First-principles data

| crystal | symmetry | case | theory | remark | result |
|---|---|---|---|---|---|
| ZB InAs | - | niobium at the indium position | r2SCAN+rVV10 with HSE06 band edges | spin-orbit coupling matters here, and is left out; less sure for a partly filled d or f shell; a charge may not be stable; this method missed its lab check | (+2/+1) level relative to the valence band maximum 0.15 eV; (+2/+1) level's depth below the conduction band minimum 0.27 eV |
| α-quartz SiO2 | P3221 | interstitial Cr | HSE | a lower state may be missing; less sure for a partly filled d or f shell; the carriers may be the host's own; a charge may not be stable; the host's gap may be too narrow; this method missed its lab check | (+3/+2) level relative to the valence band maximum 0.30 eV; (+3/+2) level's depth below the conduction band minimum 7.52 eV |
| a vacancy of S beside a vacancy of S in the same plane in free-standing monolayer GeS (puckered) | - | - | rev-vdW-DF2 | such values missed their lab check | (+2/+1) level relative to the valence band maximum -0.58 eV; (+2/+1) level's depth below the conduction band minimum 2.23 eV; ε(+2/+1) vs. vacuum -5.73 eV |
| wurtzite AlN | P63mc | O on N's site next to interstitial H, in its lowest form at each charge | r²SCAN | the pair may not be bound; not checked against measurements | (+2/0) level relative to the valence band maximum 1.81 eV; linear pressure coefficient of ε(+2/0) − E$_{VBM}$ -9 meV/GPa; shift per unit pressure of the (+2/0) trap depth measured from the conduction band edge, E$_{C}$ − E$_{T}$ 52 meV/GPa |
| rhombohedral perovskite LaAlO$_{3}$ | - | vacancy–vacancy defect pair (V$_\text{Al}$–V$_\text{O}$), charge-state-specific ground-state geometry | HSE | not checked against measurements | (-1/-2) level relative to the valence band maximum 4.28 eV |
| 4H-SiC | - | lead at the carbon position, lattice site of multiplicity 2 and Wyckoff letter b, bonded to 4 Si, bond lengths averaging 1.88 Å | G0W0 from r2SCAN + r2SCAN relaxation energies | spin-orbit coupling matters here, and is left out; the host's gap may be too narrow; not converged with the cell's size; not checked against measurements | (+2/+1) level relative to the valence band maximum 0.68 eV; (+1/0) level relative to the valence band maximum 1.19 eV |
| ordered Hf$_{0.5}$Zr$_{0.5}$O$_{2}$ | Pc | manganese at the hafnium position, total magnetic moment 3 μB for q = 0 and 4 μB for q = -1 | HSE | - | (0/-1) level relative to the valence band maximum 1.81 eV; (0/-1) level's depth below the conduction band minimum 3.81 eV |
| HfSiO$_{4}$ | I4$_{1}$/amd | antisite silicon on the hafnium sublattice, charge-state-specific ground-state geometry | HSE | not checked against measurements | (-1/-2) level relative to the valence band maximum 5.37 eV; linear pressure coefficient of ε(-1/-2) − E$_{VBM}$ 49 meV/GPa; shift per unit pressure of the (-1/-2) trap depth measured from the conduction band edge, E$_{C}$ − E$_{T}$ -25 meV/GPa |
| CuAu-I Ga$_{0.5}$Al$_{0.5}$As | - | ruthenium at the aluminum position, ordered alloy | G0W0 from r2SCAN + r2SCAN relaxation energies | less sure for a partly filled d or f shell; not converged with the cell's size; not checked against measurements | (+1/0) level relative to the valence band maximum 1.01 eV |
| h-BN | - | interstitial aluminum atom | HSE | a lower state may be missing; the host's gap may be too narrow; this method missed its lab check | (+3/+1) level relative to the valence band maximum 1.65 eV; (+3/+1) level's depth below the conduction band minimum 3.86 eV; (+1/0) level relative to the valence band maximum 4.15 eV; (+1/0) level's depth below the conduction band minimum 1.37 eV; (0/-1) level relative to the valence band maximum 4.48 eV; (0/-1) level's depth below the conduction band minimum 1.03 eV |
| baddeleyite-type HfO$_{2}$ | - | interstitial molybdenum atom, total magnetic moment 2 μB for q = +4 and 1 μB for q = +3 | DD-r2SCAN | the spin is unsure; an unsure charge correction | (+4/+3) level relative to the valence band maximum 2.43 eV; (+4/+3) level's depth below the conduction band minimum 4.15 eV |
| single interstitial Pb atom in a-InGaZnO$_{4}$ | - | ground-state site in each structural model, averaged over models | PBEsol on r2SCAN geometries | not checked against measurements; a learned potential made the glass; inside a band | (+4/+2) level relative to the valence band maximum -0.20 eV |
| Ni_Pt defect in a free-standing 1T-PtS$_{2}$ monolayer | - | - | HSE | such values missed their lab check | (-1/-2) level relative to the valence band maximum 2.77 eV; (-1/-2) level's depth below the conduction band minimum -0.08 eV; ε(-1/-2) vs. vacuum -4.25 eV |
| Bi-substitutional Cl in freestanding ML BiOCl | - | - | rev-vdW-DF2 | such values missed their lab check | (+2/0) level relative to the valence band maximum 0.10 eV; (+2/0) level's depth below the conduction band minimum 2.66 eV; ε(+2/0) vs. vacuum -7.56 eV |
| diamond cubic Si | Fd-3m | Te on Si's site next to interstitial F, in its lowest form at each charge | HSE | one charge would lose its carrier to a band | (+1/0) level relative to the valence band maximum 1.15 eV; linear pressure coefficient of ε(+1/0) − E$_{VBM}$ -12 meV/GPa; shift per unit pressure of the (+1/0) trap depth measured from the conduction band edge, E$_{C}$ − E$_{T}$ -6 meV/GPa |
| ordered Sc$_{0.125}$Al$_{0.875}$N | Cm | iron at the scandium position, ordered alloy | DD-RSH-CAM | less sure for a partly filled d or f shell; a charge may not be stable; this method missed its lab check | (+2/+1) level relative to the valence band maximum 0.13 eV; (+2/+1) level's depth below the conduction band minimum 5.89 eV |
| zinc-blende GaP | - | interstitial ruthenium atom | G0W0 from r2SCAN + r2SCAN relaxation energies | a lower state may be missing; less sure for a partly filled d or f shell; not converged with the cell's size; not checked against measurements | (+2/+1) level relative to the valence band maximum 0.66 eV |
| wurtzite CdS | P63mc | interstitial Cu | HSE06 + a hydrogenic model with r2SCAN's band mass | a lower state may be missing; less sure for a partly filled d or f shell; this method missed its lab check | (+1/0) level relative to the valence band maximum 2.20 eV; (+1/0) level's depth below the conduction band minimum 0.03 eV |
| substitutional Re on the W site in freestanding 2H-WSe$_{2}$ monolayer | - | - | r2SCAN+rVV10 with spin–orbit coupling | such values missed their lab check | (+1/0) level relative to the valence band maximum 0.75 eV; (+1/0) level's depth below the conduction band minimum 0.66 eV; ε(+1/0) vs. vacuum -4.34 eV; (0/-1) level relative to the valence band maximum 1.50 eV; (0/-1) level's depth below the conduction band minimum -0.08 eV; ε(0/-1) vs. vacuum -3.59 eV |
| rutile SnO$_{2}$ | P4$_{2}$/mnm | silver at the tin position, charge-state-specific ground-state geometry | r²SCAN | not checked against measurements | (+1/0) level relative to the valence band maximum 0.29 eV; linear pressure coefficient of ε(+1/0) − E$_{VBM}$ 15 meV/GPa; shift per unit pressure of the (+1/0) trap depth measured from the conduction band edge, E$_{C}$ − E$_{T}$ 39 meV/GPa |
| baddeleyite (ZrO$_{2}$) | - | interstitial hydrogen atom, charge-state-specific ground-state geometry | r²SCAN | not checked against measurements | (+1/-1) level relative to the valence band maximum 3.22 eV; linear pressure coefficient of ε(+1/-1) − E$_{VBM}$ 16 meV/GPa; shift per unit pressure of the (+1/-1) trap depth measured from the conduction band edge, E$_{C}$ − E$_{T}$ -16 meV/GPa |
| GeSi3 | P-4m2 | Sr on Ge's site, an ordered alloy | DD-RSH-CAM | this method missed its lab check | (+1/0) level relative to the valence band maximum 0.21 eV; (+1/0) level's depth below the conduction band minimum 0.69 eV; (0/-1) level relative to the valence band maximum 0.50 eV; (0/-1) level's depth below the conduction band minimum 0.39 eV |
| zinc-blende Si$_{0.5}$Ge$_{0.5}$ | - | platinum at the silicon position, chemically ordered alloy, total spin moment of 1 μ_B in the -1 charge state and 0 μ_B in the -2 charge state | DD-r2SCAN | the same atoms are lower as another defect; the spin is unsure | (-1/-2) level relative to the valence band maximum 1.08 eV; (-1/-2) level's depth below the conduction band minimum 0.01 eV |
| Ga-substitutional In in freestanding ML GaSe | - | - | r2SCAN+rVV10 with spin–orbit coupling | such values missed their lab check | (0/-1) level relative to the valence band maximum 2.91 eV; (0/-1) level's depth below the conduction band minimum -0.34 eV; ε(0/-1) vs. vacuum -3.15 eV |